Calculated properties

Q: What does rVV10 give for Rb₂ZrCl₆ (R3̄)?
A: The lowest optical phonon frequency at Γ (imaginary shown as negative) is 18.45 cm^-1.

Task: estimate the r2SCAN+SOC result for Ag₂Zn₄AlSi (P6̄m2).
Answer: E_form 0.23 eV atom⁻¹